cobalt copper arsenide CoCuAs₄ in P1̄ / GGA-PBE / electronic density of states near the Fermi level (within about 0.4 eV): 0.338 states/eV per atom
half-Heusler PdSnZr / GGA-PBEsol / E_f: -0.8 eV/atom
BaSrPt2P2 in P-3m1 / GGA-PBE / calculated VBM–CBM gap: 0.0 eV
gold nickel palladium germanide AuNiPdGe in P3m1 / GGA-PBEsol / mean atomic volume: 15 Å^3/atom